Calculated properties

According to HSE06+SOC, holes in CaYCuSe2S (Cmcm) has a maximum power factor per unit relaxation time (PF/τ) at room temperature of 5.0 ×10¹⁰ W/(m K² s), a maximum power factor per unit relaxation time (PF/τ) at 600 K of 18 ×10¹⁰ W/(m K² s) and a maximum power factor per unit relaxation time (PF/τ) at 900 K of 35 ×10¹⁰ W/(m K² s).